Simulation summary

* zinc-blende AlAs (F-43m), O on As's site, net spin 1 μB at charge 0 and 0 μB at charge -1: HISS (remark: one vibration describes it poorly; such barriers missed their lab check, and real ones can be far lower) classical capture barrier from the configuration-coordinate curves (electron capture at charge 0) 0.01 eV, Marcus capture barrier (electron capture at charge 0) 0.02 eV, Marcus capture barrier (hole capture at charge -1) 0.21 eV